Calculated properties

orthorhombic In6NPSb4 (Pmm2, #25), Ge_{Sb} defect (site 1 of 2), 1 of 8 replaced / AM05 (remark: doubtful: it includes the strain energy of another functional's geometry) / energy of substitution 0.63 eV